DFT results

Within PBE, LaGe2NbO6 in No. 38 (remark: doubtful) is found to have a CBM effective mass of 0.94 m_e.

Within LDA, Nb2C in No. 227 (remark: doubtful: the average over energy may be far from the value at the Fermi level itself, and can even change the other way) is found to have a DOS within ~0.4 eV of EF of 0.746 states/eV per atom.